## cubic hafnia (space group Fm$\bar{3}$m, cubic)
r2SCAN results
net spin moment: 0.00 μB/atom

## Ta6Pd16Al7 (space group Fm-3m)
LDA results
net spin moment: 0.00 μB/atom

## Nb$_6$PdAu (space group Pm$\bar{3}$, cubic)
r2SCAN results
net spin moment: 0.00 μB/atom

## BeAlF$_5$ (space group P4/n, tetragonal)
r2SCAN results
net spin moment: 0.00 μB/atom

## NaLi3Mg4Sb4O16 (space group C2)
r2SCAN results
net spin moment: 0.00 μB/atom

## GdAg8Hg15ZnB7Se32 (space group No. 3)
r2SCAN+rVV10 results
remark: the magnetic order is undecided
net spin moment: 0.11 μB/atom

## Mo$_3$NiGe$_4$ (space group R3, rhombohedral)
PBEsol results
net spin moment: 0.00 μB/atom

## triclinic niobium trisulfide
r2SCAN+D4 results
net spin moment: 0.00 μB/atom

## perovskite NaWO$_3$
r2SCAN results
net spin moment: 0.00 μB/atom

## Y$_2$NiAl$_8$ (space group P4/mmm, tetragonal)
r2SCAN results
net spin moment: 0.00 μB/atom

## Gd2Ge2O7 (space group P41212)
BEEF-vdW results
net spin moment: 0.00 μB/atom

## Zn$_2$Al$_3$Sb$_3$Te$_2$ (space group C2, monoclinic)
r2SCAN+rVV10 results
net spin moment: 0.00 μB/atom

## Lu$_2$HfCO$_2$ (space group P6$_3$/mmc, hexagonal)
r2SCAN results
net spin moment: 0.00 μB/atom

## TiCu2Si2 (space group I4/mmm)
r2SCAN results
net spin moment: 0.00 μB/atom

## Hf7Pt8Sn4Sb4 (space group I-4m2)
r2SCAN+rVV10 results
net spin moment: 0.00 μB/atom

## ZnBeSe2 (space group Pna21)
HSE06 results
net spin moment: 0.00 μB/atom

## NdCo3Si2 (space group P6/mmm, no. 191)
r2SCAN results
remark: 4f moments left out
net spin moment: 0.00 μB/atom

## InTi$_8$Sn$_7$F$_{48}$ (space group P4/mmm, tetragonal)
r2SCAN results
net spin moment: 0.00 μB/atom

## MoPtSi (space group Pnma, orthorhombic)
r2SCAN results
net spin moment: 0.00 μB/atom

## Be$_2$GaSi$_2$N$_5$ (space group P2$_1$, monoclinic)
r2SCAN results
net spin moment: 0.00 μB/atom

## Cu$_2$V$_4$O$_{11}$ (space group C2/m, monoclinic)
HSE06 results
net spin moment: 0.00 μB/atom

## Rb$_3$LiHf$_{11}$Te$_{24}$ (space group P$\bar{1}$, triclinic)
r2SCAN+rVV10 results
net spin moment: 0.00 μB/atom

## Sc$_2$Te$_2$Se (space group Imm2, orthorhombic)
r2SCAN+rVV10 results
net spin moment: 0.00 μB/atom

## Sc$_2$BO (space group Cmcm, orthorhombic)
r2SCAN results
net spin moment: 0.00 μB/atom